First-principles data

Compound & Space group & Case & Theory & p-projected spin magnetization within the atom's PAW sphere [electrons] \\
\hline
wurtzite AlN & #186 & defect pair of an oxygen dopant on a nitrogen site and a zirconium dopant on an aluminum site, charge -1, spin 1/2, about Cs symmetry, nucleus: N with 4 Al at 1.89 to 1.92 Å, 3.51 Å from the atom with the most spin, mean of 2 alike & hybrid DFT (HSE06) & 0.008 \\